orthorhombic MgGeN2 in Pna21 by phonons at Γ and the response to a field (r²SCAN+rVV10) -> static permittivity, as AMSET was given it 8.6, polar phonon's effective energy 94 meV
tetragonal GaZn2CuTe4 in I-42m by phonons at Γ and the response to a field (r²SCAN) -> static permittivity, as AMSET was given it 11.7, polar phonon's effective energy 24 meV